Task: estimate the r2SCAN50 result for tetragonal Cu2ZnHfS4 [No. 121].
Answer: volume 20.3 Å³ per atom

Task: estimate the optB88-vdW result for hexagonal SrAuAg [No. 187].
Answer: elastic constant C13 28.61 GPa, elastic constant C33 49.38 GPa, elastic constant C44 19.73 GPa, Poisson's ratio (Hill average) 0.340, longitudinal speed of sound in a polycrystal 2.956 km/s and transverse speed of sound in a polycrystal 1.455 km/s

Task: estimate the PET-OMAD-S (machine-learned potential) result for orthorhombic B2NP [No. 26].
Answer: lowest optical phonon at the zone centre (negative if imaginary) 249.9 cm⁻¹

Q: What does HSEsol give for NaMgHgSb [F-43m]?
A: The calculated smallest direct gap is 0.702 eV.

Task: estimate the WC result for rhombohedral KAlS2 [No. 166].
Answer: elastic constant C13 27.32 GPa, elastic constant C33 111.5 GPa, elastic constant C44 32.46 GPa, Poisson's ratio (Hill average) 0.245, longitudinal speed of sound in a polycrystal 6.301 km/s and transverse speed of sound in a polycrystal 3.662 km/s

Q: What does r²SCAN give for hexagonal IrRu3 [No. 194]?
A: The volume is 13.7 Å³ per atom.

Task: estimate the r²SCAN result for rhombohedral PtSe [No. 160] (+1% biaxial strain parallel to (0001)).
Answer: lowest optical phonon at the zone centre (negative if imaginary) 77.42 cm⁻¹

Q: What does vdW-DF-cx give for Ba2TiTaO6 [P4/mmm] (on the lattice of Ba2AlTaO6)?
A: The calculated band gap is 0.00 eV.

In the lab, HgSe (F-43m) shows a density of 8.25 g/cm³ (300 K).
Q: What does r²SCAN give for rock-salt HgSe [Fm-3m]?
A: The lattice constant a is 5.738 Å, the density is 9.831 g/cm³, the mean distance to the nearest neighbour is 2.869 Å and the mean distance from Hg to its 6 nearest neighbours is 2.869 Å.

Task: estimate the PET-OMat-S (machine-learned potential) result for tetragonal Zn3SnTe4 [No. 121] (remark: doubtful: the cell is unstable against strain in DFT).
Answer: elastic constant C11 47.90 GPa, elastic constant C12 32.45 GPa, elastic constant C13 30.99 GPa, elastic constant C33 46.41 GPa and elastic constant C44 -5.97 GPa

Q: What does HISS give for tetragonal AcAgOSe [No. 129]?
A: The calculated smallest direct gap is 2.397 eV.

When CaHfO3 (Pnma) is measured, the formation enthalpy is -425.1 kcal/mol (298 K).
Q: What does PBEsol give for rhombohedral calcium hafnate [No. 161] (remark: doubtful: two programs disagree under PBEsol)?
A: The formation energy is -3.42 eV per atom.

Q: What does PBEsol give for cubic barium aluminum tantalate [No. 225]?
A: The lowest optical phonon at the zone centre (negative if imaginary) is 135.2 cm⁻¹, the mean electronic relative permittivity is 4.715, the mean lattice thermal conductivity at 300 K is 8.926 W/(m K), the mean lattice thermal conductivity at 300 K with a single isotope of each element is 8.961 W/(m K), the long-wavelength refractive index (mean over directions) is 2.171 and the birefringence (extraordinary less ordinary index) is 0.000.

Q: What does HSE06 give for monoclinic AuGeTe4 [No. 12] ((010)-plane biaxial strain: +2.4%, cell clamped out of plane)?
A: The calculated band gap is 0.00 eV.

Task: estimate the PBEsol result for rhombohedral Mg2CdTeO6 [No. 146].
Answer: hole mass (harmonic mean over directions) 1.862 m_e, shear modulus (Hill average) 56.63 GPa, Young's modulus (Hill average) 149.1 GPa, elastic constant C11 236.3 GPa and elastic constant C12 110.3 GPa

Q: What does SCAN+rVV10 give for tetragonal zinc titanium nitride [No. 122] (+2.25% shear, axes [001] and [100])?
A: The calculated smallest direct gap is 2.837 eV.

Task: estimate the AK13 result for orthorhombic TeSeO6 [No. 34].
Answer: hole mass (harmonic mean over directions) 2.822 m_e

Task: estimate the r²SCAN result for tetragonal RuPt [No. 129].
Answer: resistivity times mean free path, ρλ (in the basal plane) 4.574 10⁻¹⁶ Ω m² and resistivity times mean free path, ρλ (along c) 9.696 10⁻¹⁶ Ω m²

Task: estimate the LDA result for rhombohedral Ca2AuO2Br [No. 166] (-3% biaxial strain parallel to (0001)).
Answer: volume 18.0 Å³ per atom

Task: estimate the OFR2 result for trigonal CaMgAu2In2 [No. 164].
Answer: volume 21.8 Å³ per atom

Task: estimate the HSE06 result for SnGe7C2 [I-4m2] (+2% biaxial strain in the (100) plane, other dimensions held) (remark: doubtful: the cells may differ in a second way, such as a distortion that only some of them made, so their differences needn't come from the stated change).
Answer: energy relative to the unstrained cell 8.777 meV/atom and mean in-plane stress, positive in tension 3.763 GPa

Q: What does PET-OMat-S (machine-learned potential) give for cubic AuZn3 [No. 221]?
A: The longitudinal speed of sound in a polycrystal is 3.199 km/s, the transverse speed of sound in a polycrystal is 1.107 km/s and the elastic Debye temperature is 150.2 K.

Task: estimate the r²SCAN result for HfTaNbC3 [P3m1].
Answer: resistivity at 300 K 24.7 μΩ cm

Task: estimate the r²SCAN result for orthorhombic BaNiO2 [No. 63] (remark: without LO-TO splitting).
Answer: highest zone-center phonon frequency 604 cm⁻¹